DFT results

Calculations on an O atom (bonded to 3 Ga at 1.85 to 1.92 Å) in amorphous InGaZnO4 generated with a cooling rate of 270 K/ps (defect-free, quenched sample 2) with HSE06 on r2SCAN geometries (remark: such values missed their lab check; a learned potential made the glass) yield a NQCC C_Q for ¹⁷O of 5.97 MHz.